Computed values

At the GGA-PBEsol level, Ni6Pd3Pt (No. 6) shows a volume of 12.3 Å³/atom. According to HSE, the (11-20) surface of SrAuP (P-6m2) (4.3 Å film) has a calculated smallest direct gap of 0.770 eV. At the GGA-PBEsol level, Ir substituting for Ta in tantalum tetratelluride (TaTe4) (No. 15) (1 in every 6 substituted) (remark: doubtful) shows a substitution energy of 2.70 eV. According to HISS, the (100) surface plane of As4PSn5 (No. 139) (4.0 Å thick film) (remark: doubtful) has a density of states within about 0.2 eV of the Fermi level of 0.290 states/eV per atom.